DFT results

Crystal  Space group  System  Functional  Remark  Result
HfN  Fm-3m  interstitial C, most stable site, C taken from diamond  PBEsol on rescaled r2SCAN geometries  not checked against measurements  solution energy (without zero-point energy) 4.36 eV
cobalt disilicide  Fm-3m, no. 225  fluorite-type structure, in shear on (111) along [1-10], other stresses relaxed  GGA-PBEsol  the same calculation in r2SCAN missed its lab check; in r2SCAN an instability sets in before the peak  ideal shear strength (first peak of the true stress) 17.7 GPa
gas-phase protolysis Pt(CH3)2(cod) + (CH3)2NNH2 → Pt(CH3N(CH3)NH)(CH3)(cod) + CH4  -  cod: 1,5-cyclooctadiene  transition-state theory with Eckart tunneling on ωB97M-V//ωB97X-D3(BJ)  this method missed its lab check on rates  log10 of the rate constant in cm³ molecule⁻¹ s⁻¹ (100 °C, high-pressure limit) -35.0; log10 of the rate constant in cm³ molecule⁻¹ s⁻¹ (200 °C, high-pressure limit) -31.3; log10 of the rate constant in cm³ molecule⁻¹ s⁻¹ (300 °C, high-pressure limit) -28.7; log10 of the rate constant in cm³ molecule⁻¹ s⁻¹ (400 °C, high-pressure limit) -26.8
ZrSiO4  I41/amd  N on O's site, net spin 1 μB at charge +4 and 2 μB at charge +3  r²SCAN  it has rearranged away from the named sites; the same atoms are lower as another defect; one charge is never the lowest (negative U)  mass-weighted displacement ΔQ between the charge states (+4/+3) 9.45 amu^½ Å; largest displacement of an atom between the charge states (+4/+3) 1.23 Å
diffusion of phosphorus along the Σ3 (111)[1-10] symmetrical tilt grain boundary in face-centered cubic copper  -  -  RPBE  the same calculation in r2SCAN missed its lab check  migration barrier of the pair of substitutional P and a vacancy on Cu sites (along [1-10]) 0.50 eV; migration barrier of the pair of substitutional P and a vacancy on Cu sites (along [11-2]) 0.50 eV; migration barrier of the P interstitial or interstitialcy (along [1-10]) 0.30 eV; migration barrier of the P interstitial or interstitialcy (along [11-2]) 0.30 eV
amorphous oxide with a metal composition of In:Ga:Zn = 2:3:1  -  O atom (bonded to 2 In and 1 Ga; 2.98 Å from the defect) at interstitial H (charge -1; as a hydroxyl; nearest metals In at 2.6 Å, In at 2.7 Å, In at 2.7 Å, In at 2.8 Å and In at 2.9 Å)  HSE06 on r2SCAN geometries  such values missed their lab check; a learned potential made the glass; it may ionize in a larger cell; metals trap two of the electrons, and in HSE06 such forms are almost never as stable as charge +1; includes a lasting rearrangement of the glass  quadrupole coupling C_Q of ¹⁷O 4.54 MHz
niobium disilicide  P6<sub>2</sub>22, no. 180  W<sub>Nb</sub>  optB86b-vdW on r2SCAN geometries  not checked against measurements  solution energy (against bulk W and bulk Nb) 0.84 eV
alpha-germanium monoselenide  -  Te<sub>Se</sub>, in the growth that favours it most, with chemical potentials relative to the elements of -0.13 eV for Te and -0.45 eV for Se  r2SCAN+rVV10 with HSE06 band edges  not checked against measurements  formation energy with Fermi level at valence band top (charge 0) 0.21 eV; formation energy with Fermi level in mid gap 0.21 eV
In-Ga-O in the amorphous phase (In:Ga at. ratio 1:5)  -  Ga atom (bonded to 4 O; 3.91 Å from the defect) (the higher in coupling of 2 such) at an O vacancy (charge +2; the missing O was bonded to 3 Ga; nearest metals Ga at 1.9 Å, Ga at 1.9 Å, Ga at 2.0 Å, Ga at 3.5 Å and Ga at 3.6 Å)  LAK on r2SCAN geometries  such values missed their lab check; a learned potential made the glass; the sign means little, as η is near 1  quadrupole coupling C_Q of ⁷¹Ga -13.7 MHz
cleavage of SiH<sub>2</sub>Cl<sub>2</sub>* into SiH<sub>2</sub>Cl* and Cl* on the (111) face of Ni/Si-terminated NiSi predosed with 1.9 Me-amd per square nanometre  -  1.54 nm² cell, Me-amd: N,N'-dimethylacetamidinate  r2SCAN+rVV10//rev-vdW-DF2  the same calculation in rev-vdW-DF2 missed its lab check on clean surfaces' barriers; an adsorbed state may be short-lived; the search may have missed a lower arrangement of the layer; getting through the layer probably has a higher barrier; an earlier saddle may be higher; the top lies below the separated reactants or products  activation barrier from the adsorbed reactant -0.14 eV
titanium disilicide  Fddd, no. 70  Ag randomly substituted for Ti, 11.9 per 100 lattice sites, or 36% of the Ti sites, atoms at rest, averaged over directions  LDA + Kubo-Greenwood on PBEsol geometries  -  residual resistivity 166 μΩ cm; residual resistivity per defect concentration 14 μΩ cm per % of sites
polar o-HfO<sub>2</sub> with 12.5% of the cations replaced by Y and 3.12% of the O sites left vacant as compensation  -  (001) film at -2% biaxial strain, one quasi-random Hf28Y4O62 cell, uniform polarization reversal through the tetragonal structure  r2SCAN+rVV10  -  volume per cation site (at the transition state) 32.82 Å³; calculated band gap (at the transition state) 4.5 eV